crystal  symmetry  system  method  remark  result
wurtzite AlN  P63mc  Hf on Al's site, charge +1, no free-carrier scattering, 1e20 defects/cm³, averaged over directions  PBEsol (partly with r2SCAN force constants) + T-matrix and Boltzmann transport  the same calculation in r2SCAN missed its lab check on dopants that give free carriers; the defect's scattering is probably a little low  lattice thermal conductivity κL at 200 K 131 W m⁻¹ K⁻¹; lattice thermal conductivity κL at 400 K 86.7 W m⁻¹ K⁻¹; lattice thermal conductivity κL at 600 K 64.2 W m⁻¹ K⁻¹
CH₃NH_ads → CH₃N_ads + H_ads on silicon-terminated Mo₅Si₃(110)  -  -  rev-vdW-DF2  this method missed its lab check  forward barrier Ea,fwd, referenced to the adsorbed reactant 1.23 eV
α-quartz SiO2  P3221  N on O's site, in its lowest form at each charge  DD-r2SCAN  not checked against measurements  P_min (q = -1, EF at VBM), lowest principal value of the elastic dipole tensor Pij (P > 0 for expansion) -1.2 eV; elastic dipole P_mid (intermediate eigenvalue, positive for outward expansion of the crystal), charge -1, EF = VBM 0.6 eV; elastic dipole tensor, max. principal value (q = -1, EF at VBM, > 0 for expansion) 3.5 eV
gaseous NiO  -  -  ωB97M-V//PBE0-D3(BJ)  -  spin multiplicity of the most stable electronic state 3